According to r2SCAN, an O atom (bonded to 1 In and 2 Ga; 3.81 Å from the defect) at interstitial H (charge -1; as a hydroxyl; nearest metals Ga at 2.3 Å, Ga at 2.5 Å, In at 2.7 Å, In at 2.9 Å and Ga at 2.9 Å) in a-InGaZnO4 obtained at a quenching rate of 3 K ps⁻¹ (remark: not checked against measurements; a learned potential made the glass; it may ionize in a larger cell; metals trap two of the electrons, and in HSE06 such forms are almost never as stable as charge +1; includes a lasting rearrangement of the glass; without the cell's charged background, about 0.2 eV higher per unit of positive charge; with the core hole its sign may differ) has an initial-state O 1s core-level binding energy shift relative to the O average in the defect-free film of 0.28 eV and a defect-induced initial-state shift in the O 1s binding energy of the same atom of 0.23 eV.

According to ωB97X-D3(BJ), the homogeneous gas-phase addition reaction Ir(acac)(1,5-COD) + Si2H6 → Ir(SiH3)2(acac)(1,5-COD) (acac: acetylacetonate, cod: 1,5-cyclooctadiene) has a ΔS_rxn at 298 K and 1 bar of -176.1 J/(mol K) and a ΔZPE_rxn of 10.7 kJ mol⁻¹.

According to RPBE//r2SCAN+rVV10, the reaction GaCl3(g) → GaCl2* + Cl* (dissociative adsorption; the two halves go to opposite ends of two neighbouring dimers) at whichever two nearby dimer atoms give the lowest path (bare Ge and bare Ge) on clean Ge(001) 2×1 (cell cross-section 2.56 nm² parallel to the surface) (remark: not checked against measurements; other bonds change too) has an energy of the product relative to the separated reactants of -1.23 eV.

At the r2SCAN+rVV10 level, SiF4 adsorbate on a fluorinated m-HfO2(-111) slab, 18.3 F atoms/nm² (undissociated, 0.76 molecules/nm²) (remark: the surface is metastable, as it has a lower form) shows a sum of the net atomic Bader charges over the adsorbate of 0.01 e and a vacuum level shift upon adsorption of -0.22 eV.

At the rev-vdW-DF2 level, CH2CCCCH2 adsorption on Ru/Si-terminated CsCl-type RuSi(110) (remark: this method missed its lab check) shows a surface binding energy of the adsorbate, Eb (negative if bound) of -2.50 eV and a formation energy with CH4(g) and H2(g) as reference states of 6.65 eV.

According to DD-PBE0 on HSE06 geometries, interstitial Ga in zinc-blende GaP [F-43m] (charge 0, spin 1/2, about Cs symmetry, nucleus: Ga with 3 P at 2.38 to 2.62 Å and 4 Ga at 2.67 to 2.76 Å, part of the defect, 2.67 Å from the atom with the most spin) (remark: this charge is never the stable one; the state is in doubt) has a Voronoi spin population of the atom of 0.049 electrons.

According to r2SCAN+rVV10, one CO2 molecule in densified non-crystalline SiO2 (at the TS, bottleneck of one cell, ring = 8 Si + 8 O, d(bottleneck center–nearest atom) = 1.85 Å in the unperturbed host, guest–host d_min = 2.39 Å for C···O) (remark: the glass is a bond-switching model) has a 7th highest harmonic frequency from the guest-only partial Hessian of 200 cm^-1 and a 8th highest harmonic frequency from the guest-only partial Hessian of 160 cm^-1.

According to r2SCAN+rVV10, Sc on the Hf sublattice at the 180° domain boundary on (100) in polar orthorhombic HfO2 (Pca2_1, No. 29) (defect at (0, 0, 0) of the nonpolar prototype cell, charge state -1, one per 51 Å² of a wall that preserves the tetragonal pattern and polar-layer registry) (remark: not checked against measurements; uncorrected for its images' field, which can attract the wall) has a defect energy offset between the two domains, magnitude of 0.002 eV.

At the r2SCAN level, NiAl (nickel monoaluminide) [Pm-3m, cubic] (under [111] uniaxial tensile stress) (remark: past the first instability in r2SCAN) shows an interatomic distance of the most elongated Ni-Al neighbor pair at 30% strain in tension of 3.220 Å.

According to scalar-relativistic r2SCAN, an isolated pair of neutral Tl atoms (lowest electronic state found, spin-unrestricted) has a twice the total spin projection (2S_z) at 1.1 Å of 0.00, a twice the total spin projection (2S_z) at 1.2 Å of 0.00, a twice the total spin projection (2S_z) at 1.3 Å of 2, a twice the total spin projection (2S_z) at 1.4 Å of 2, a twice the total spin projection (2S_z) at 1.5 Å of 2 and a twice the total spin projection (2S_z) at 1.6 Å of 2.

According to r2SCAN+rVV10, a Pca2_1 HfO2(001) ferroelectric capacitor with Ni-terminated NiSi2(001) electrodes under short-circuit boundary conditions (8 cation planes thick, fluorite-type NiSi2 strained to fit the film, abrupt single-domain model, polarization counted from cubic fluorite, planes counted from the interface that the polarization points away from) (remark: not checked against measurements; the electrode is strained by up to 6.7%) has an average Bader charge of the cations in cation plane 7 of 2.66 e and an average Bader charge of the cations in cation plane 8 of 2.45 e.

According to rev-vdW-DF2, the band of the rock of CH3 bonded to Si (mixed with the antisymmetric Si-C stretch of CH3 bonded to Si; the 3rd highest in wavenumber of 3 such; one mode per cell) at the reacting site after the step N-H* + SiMe2(NMe2)2 → N-SiMe2(NMe2)* + HNMe2 on β-Si3N4(0001) with 6.0 NH2/nm² and 6.0 NH/nm² (cell covering 1.5 square nanometres) (remark: not checked against measurements; the product may have lower forms) has an IR intensity per cell with the field normal to the surface of 0.0 km/mol.